rev-vdW-DF2 predicts that HfTa$_2$Pt$_2$S$_{10}$ (C2/m, monoclinic) (at p = 1.5 GPa) has a mean atomic volume of 19.2 Å3/atom.
PBEsol predicts that HgIn$_4$Bi$_4$Te (R3m, rhombohedral) has an E$_f$ of 0.02 eV/atom.
HSE06 predicts that Ni$_9$GeSb$_2$ (P4/mmm, tetragonal) has a theoretical energy band gap of 0.00 eV.
LDA predicts that AlB$_4$As$_3$P$_2$ (Fmm2, orthorhombic) has a theoretical energy band gap of 0.00 eV.
r2SCAN predicts that SnSTe (F-43m, cubic) (in the unit cell of ReSTe) has a mean nearest-neighbor separation of 2.600 angstrom and a Sn-site bond length averaged over the 3 nearest neighbours of 2.518 angstrom.
rSCAN gives BaMg2P2O8 (P-3) (-1% biaxial strain in the (0001) plane) (remark: doubtful) a directionally averaged hole effective mass (harmonic mean) of 8.925 m_0.
SCAN predicts that Fe2N (Pbcn) (remark: doubtful: it includes the strain energy of another functional's geometry) has an energy relative to the P-31m phase of 11.92 meV/atom.
In experiments on S (Fddd), the band gap is 2.65 eV (direct). LDA predicts that sulfur (S) (Pnnm, orthorhombic) has a theoretical energy band gap of 1.98 eV.